Computed values

formula & symmetry & system & functional & remark & result \\
\hline
C & Fd-3m & in uniaxial strain normal to (100), lateral lattice held & r²SCAN & - & volume change (at 1.2% tensile strain) 1.2 %; volume change (at 3% tensile strain) 3.0 %; volume change (at 6% tensile strain) 6.0 %; volume change (at 9% tensile strain) 9.0 %; volume change (at 12% tensile strain) 12.0 %; volume change (at 15% tensile strain) 15.0 % \\
gas-phase reaction Ga(NEtMe)3 + H2O → Ga(NEtMe)2(OH) + HNEtMe & - & - & ωB97M-V//PBE0-D3(BJ) & not checked against measurements & reaction enthalpy at 298 K -27.4 kJ/mol; Gibbs energy of reaction at 298 K and 1 bar -40 kJ/mol; Gibbs energy of reaction at 500 K and 1 bar -50 kJ/mol; Gibbs energy of reaction at 700 K and 1 bar -59 kJ/mol \\
nitrogen dangling bond with two N–Si back bonds near the interface between SiO2 and Si3N4 & - & distance from interface 2 into the amorphous Si3N4: 6.0 Å & HSE06 & one site in one model; this method missed its lab check & transition level above valence band of amorphous Si3N4 (0/-1) 1.36 eV \\
aqueous Si(OH)3-OSiH3 + F⁻ reaction (Si–O cleavage, SiO2 cluster model) & - & with 6 extra explicit water molecules and 1 M etchant, via an associative route & r²SCAN-D4/SMD//B3LYP-D4 & this method missed its lab check & Gibbs energy barrier at 25 °C (largest rise from the reactants or any minimum reached first) 55.9 kJ/mol; log10 of the Eyring rate per bond in s⁻¹ (25 °C, 1 mol/L of etchant) 3.0 \\
dissociation of gaseous GeH(GeH3) into GeH and GeH3 & - & - & PBE0-D3(BJ)//ωB97X-D3(BJ) & not checked against measurements & bond dissociation energy at 0 K 2.34 eV \\
GaP & F-43m & Cd on Ga's site at the coherent twin boundary on (111), a rotation twin, charge -1 & r²SCAN (VASP) & not checked against measurements; uncertain by about 0.005 eV from the potential step across the fault & segregation energy (on the site nearest the fault plane, negative if bound, from the side of the polar fault on which the guest's energy is lower) -0.029 eV \\
amorphous InGaZnO4 & - & O atom (bonded to 2 Ga and 1 Zn; to 1 In, 1 Ga and 1 Zn without the defect; 1.69 Å from the defect) at an O vacancy (charge +2; the missing O was bonded to 1 Ga and 3 Zn; nearest metals Zn at 2.1 Å, Zn at 2.1 Å, Ga at 2.1 Å, Zn at 2.3 Å and Ga at 3.1 Å) & r²SCAN & such values missed their lab check; a learned potential made the glass; the sign means little, as η is near 1 & quadrupole coupling C_Q of ¹⁷O 4.61 MHz; field-gradient asymmetry η 0.92 \\
dissociative ionization of gaseous PtOF2 into PtF2 + O⁺ + 2 e⁻ by electron impact & - & - & PBE0-D3(BJ)//ωB97X-D3(BJ) & not checked against measurements & thermochemical threshold energy at 0 K 16.31 eV \\
TlCu6S4 & #139 & DFT-r2SCAN optimised crystal structure & r²SCAN + Boltzmann transport with a constant relaxation time & this method missed its lab check on Hall coefficients for a constant mean free path; so anisotropic that a polycrystal's value can lie far from the mean & ordinary weak-field Hall coefficient at 295 K (negative if electron-like) (field along a) 2.77 ×10⁻¹⁰ m³/C; ordinary weak-field Hall coefficient at 295 K (negative if electron-like) (field along c) 4.99 ×10⁻¹⁰ m³/C; ordinary weak-field Hall coefficient at 295 K (negative if electron-like) (averaged over directions) 3.51 ×10⁻¹⁰ m³/C \\
interstitially incorporated Au in amorphous TaC & - & inserted into the largest voids, then relaxed, average over sites & r²SCAN & not checked against measurements; a learned potential made the glass; the glass settled further at some sites & solution energy (against bulk Au) 0.70 eV \\
wurtzite gallium nitride & #186 & complex formed by a Ga vacancy defect and Sn incorporated on the Ga sublattice, total magnetic moment 1 μB for q = -1 and 0 μB for q = -2 & DD-r²SCAN & such barriers missed their lab check, and real ones can be far lower & classical capture barrier from the configuration-coordinate curves (electron capture at charge -1) 0.22 eV; Marcus capture barrier (electron capture at charge -1) 0.27 eV; Marcus capture barrier (hole capture at charge -2) 0.95 eV \\
loss of one I atom from adsorbed Al(CH3)3I to the Al/Sc-terminated Al3Sc(111) surface, leaving Al(CH3)3* and I* & - & - & rev-vdW-DF2 & - & Al-I distance in the transition state (breaking bond) 3.51 Å; magnitude of the transition state's imaginary frequency (rigid slab) 36 cm-1; net Bader charge on the adsorbate in the transition state -0.77 e; zero-point correction to the forward barrier -0.01 eV \\
gaseous AlMe3(AsH3)⁻ & - & doublet, in loosely held pieces, anion of: (arsine)trimethylaluminium & ωB97X-D3(BJ) & - & zero-point energy 3.442 eV \\
gaseous VF5⁻ & - & doublet, anion of: vanadium pentafluoride & ωB97X-D3(BJ) & - & Hirshfeld charge on the V atom 0.49 e; least positive Hirshfeld charge on one F atom -0.35 e; most positive Hirshfeld charge on one F atom -0.25 e; Hirshfeld spin population on the V atom 0.91; lowest Hirshfeld spin population on one F atom -0.02; highest Hirshfeld spin population on one F atom 0.03 \\
Ti(NMe2)4 adsorbed on Ru(0001), with a full layer of H in fcc hollows & - & coverage 0.99 per nm², reacted: TiC8H25N4 (with H from the surface, unbound) & r²SCAN+rVV10 & not checked against measurements; other products may be lower & reactive adsorption energy from the gas (negative if exothermic) -1.35 eV \\
WS2 (tungsten disulfide) & - & S knock-on, 2H polytype, bonded to 3 W, 150-atom cell at 0 K, at r2SCAN+rVV10's lattice, kicked about 3° off the line of one of its bonds, away from that neighbour, 98° from pointing at a bonded neighbour, 133° from the c axis, on a line that passes 0.3 Å from the S atom 4.8 Å ahead, one trajectory after a recoil of 9.95 eV & r²SCAN molecular dynamics & - & potential energy over the perfect crystal's (at 40.23 fs) 7.81 eV; potential energy over the perfect crystal's (at 60.65 fs) 9.08 eV; potential energy over the perfect crystal's (at 87.19 fs) 8.78 eV; potential energy over the perfect crystal's (at 134.95 fs) 7.77 eV; potential energy over the perfect crystal's (at 198.59 fs) 8.07 eV; potential energy over the perfect crystal's (at 294.13 fs) 8.61 eV \\
rock salt AlN with Sc on 41.7% of the cation sites & - & stress-free, one quasi-random Al28Sc20N48 cell & PBEsol & - & lattice constant a 4.249 Å \\
Ir(acac)3* → Ir(acac)2* + acac* on Ir(211) & - & acac: acetylacetonate & harmonic transition-state theory on optB88-vdW//rev-vdW-DF2 & the same calculation in rev-vdW-DF2 missed its lab check on barriers; DFT didn't follow the whole path & log10 of the forward rate constant in s⁻¹ (200 °C) 1.3; log10 of the forward rate constant in s⁻¹ (300 °C) 3.4; log10 of the forward rate constant in s⁻¹ (400 °C) 4.9; log10 of the backward rate constant in s⁻¹ (300 °C, per site at unit coverages) -24.4; log10 of the reaction probability per collision from the gas (300 °C) 0.0 \\
α-cristobalite SiO2 (101) with a trimethylsiloxy grafting density of 2.4 nm⁻² and a surface OH density of 2.4 nm⁻² & - & O atom (in C7H6O; bonded to C, and to Si of the surface) of reacted benzaldehyde (turned into C8H9O (with CH3 from the slab, on Si)), adsorbate coverage of 0.61 per nm² & PBEsol ΔSCF on r²SCAN+rVV10 geometries & not checked against measurements; one of several forms of this termination; other products may be lower & core-level O 1s binding-energy shift (relative to O bonded to C in gaseous benzaldehyde) -0.89 eV \\
the gas-phase ion-pair formation e⁻ + AlF(NH2) → Al(NH2)⁺ + F⁻ + e⁻ & - & - & ωB97M-V//ωB97X-D3(BJ) & not checked against measurements & thermochemical threshold energy at 0 K 9.88 eV \\
electron-induced heterolytic cleavage CrOF3 → CrOF2⁺ + F⁻ in the gas phase & - & - & PBE0-D3(BJ)//ωB97X-D3(BJ) & not checked against measurements; the double hybrid and the other functionals disagree & thermochemical threshold energy at 0 K 11.49 eV \\
CuAl2 (copper dialuminide) & #140 & free-standing (100) nanofilm (thickness 1.7 nm), atomic layers: 17, termination: Al on both faces, as-cut spacing to next Al layer: 1.09 Å, temperature: 300 K, transport direction: [010] & RPBE on rescaled r²SCAN geometries & not checked against measurements & ballistic conductance per width (Fermi level shifted by -0.2 eV) 17.4 G₀/nm; ballistic conductance per width (Fermi level shifted by -0.1 eV) 17.1 G₀/nm; ballistic conductance per width (Fermi level shifted by +0.1 eV) 19.1 G₀/nm; ballistic conductance per width (Fermi level shifted by +0.2 eV) 19.3 G₀/nm \\
bare alpha-Al2O3 (0001) & - & I atom (in I3Si; bonded to Si, and to Al of the surface; one of 2 alike) of reacted SiI4 (split into I3Si (on Al and O) and I (on Al)), adsorbate coverage of 0.73 per nm² & HSE06 ΔSCF on r²SCAN+rVV10 geometries & not checked against measurements; other products may be lower & core-level I 3d5/2 binding-energy shift (relative to I bonded to Si in gaseous SiI4) -0.52 eV \\
amorphous indium-zinc oxide (1:3 In:Zn) & - & O atom (neighbours Zn at 1.87 Å (which has 3 O), Zn at 2.00 Å (5 O), Zn at 2.01 Å (4 O), In at 2.26 Å (6 O); 3.16 Å from the defect) at an O vacancy (charge 0; the missing O was bonded to 1 In and 3 Zn; nearest metals Zn at 1.7 Å, Zn at 1.8 Å, In at 2.0 Å, Zn at 2.4 Å and In at 3.3 Å), broadened by 1 eV, energy scale aligned to the experimental peak of ZnO & r²SCAN with a full core hole & such values missed their lab check; a learned potential made the glass & onset of the O K-edge absorption (where the cross-section reaches 0.25 Mb) 531.68 eV; centroid of the O K-edge absorption (over 528 to 548 eV) 538.70 eV; peak energy of the O K-edge absorption (1st of 3 peaks) 534.0 eV; peak energy of the O K-edge absorption (2nd of 3 peaks) 536.5 eV; peak energy of the O K-edge absorption (3rd of 3 peaks) 539.8 eV \\
gas-phase dissociative attachment (e + Y(SH)3 → SH⁻ + Y(SH)2) & - & - & r²SCAN-D4//ωB97X-D3(BJ) & not checked against measurements & thermochemical threshold energy at 0 K 1.90 eV \\
amorphous indium gallium zinc oxide with an atomic ratio of In:Ga:Zn = 1:3:6 & - & O atom (bonded to 1 Ga and 3 Zn; 2.85 Å from the defect) at interstitial H (charge -1; as H on metal; nearest metals Zn at 1.6 Å, Ga at 2.4 Å, Zn at 2.8 Å, Zn at 2.9 Å and Zn at 3.0 Å) & HSE06 on r²SCAN geometries & such values missed their lab check; a learned potential made the glass; usually not the lowest form at this charge & quadrupole coupling C_Q of ¹⁷O 2.17 MHz \\
Be–K pair (neutral atoms, isolated) & - & lowest-energy state found, separate α and β spatial orbitals & scalar-relativistic r²SCAN & - & expectation value of S² (0.07 Å apart) 8.75; expectation value of S² (0.1 Å apart) 3.76; expectation value of S² (0.125 Å apart) 3.75; expectation value of S² (0.15 Å apart) 3.75; expectation value of S² (0.2 Å apart) 3.75; expectation value of S² (0.25 Å apart) 3.75 \\
cubic scandium oxide & #206 & Cu incorporated on the Sc sublattice, lattice site of multiplicity 8 and Wyckoff letter a, bonded to 6 O, bond lengths averaging 2.12 Å & r²SCAN with HSE06 band edges & less sure for a partly filled d or f shell; the host's gap may be too narrow; this method missed its lab check & transition level above valence band (+1/0) 0.82 eV; transition level below conduction band (+1/0) 4.87 eV; transition level above valence band (0/-1) 2.28 eV; transition level below conduction band (0/-1) 3.42 eV; transition level above valence band (-1/-2) 3.77 eV; transition level below conduction band (-1/-2) 1.93 eV \\
AlCl3 on hydroxylated w-ZnO(0001) with 5.6 bridge-bonded OH per nm² & - & non-dissociative adsorption, θ = 0.92 nm⁻² & r²SCAN+rVV10 & partly dissociated, with a bond stretched by over 18%; the slab has an unscreened polarization field; at best metastable, as a reacted form is lower in r2SCAN+rVV10; a bond of the surface opens & shortest bond from adsorbate Cl to surface Zn 2.30 Å; shortest bond from adsorbate Al to surface O 1.80 Å; largest change in Al-Cl bond length on adsorption 0.397 Å \\
Si27C18O45H54 supercell representing low-k OSG (SiCOH) with 2 terminal methyls per 3 Si & - & reaction Si-CH3 + HBr → Si-Br + CH4 of one molecule with one Si-CH3 bond, attack on Si bonded to 3 O and 1 C, cleaving one typical 1.85 Å bond to C that carries 3 H and 1 Si, at 108°, 112° and 113° to that bond & rev-vdW-DF2 on r²SCAN+rVV10 geometries & barely checked against measurements; the glass is a bond-switching model; probably about 0.2 eV too low, to judge by coupled cluster on molecules; a higher saddle may lie on the way & transition-state energy (relative to the free gas and the empty glass) 1.49 eV; activation barrier (from the molecule's lowest state beside the bond) 1.79 eV \\
the gas-phase ion-pair formation e⁻ + CNMe → NMe⁺ (rearranged) + C⁻ + e⁻ & - & parent molecule: methyl isocyanide & CCSD(T)//ωB97X-D3(BJ) & not checked against measurements & thermochemical threshold energy at 0 K 15.06 eV \\
NH2/NH-terminated amorphous Si3N4 (4.3 NH2/nm², 4.3 NH/nm²) & - & reaction N-H* + TiCl4 → N-TiCl3* + HCl at a full inhibitor layer of acetic acid (bound by AcOH + NH2* → C2H3O2* + NH3; 4.3 per nm²), in-plane cell area 1.16 nm² & optB88-vdW//r²SCAN+rVV10 & not checked against measurements; its edge-sharing tetrahedra may be unusually reactive; one patch of a glass that a learned potential made; the slab has a lower form & transition-state energy (relative to the separated reactants) 0.26 eV; activation barrier (from the adsorbed state) 1.31 eV; reaction energy (from the separated reactants to the adsorbed products) -0.15 eV; reaction energy (from the separated reactants to the separated products) 0.02 eV \\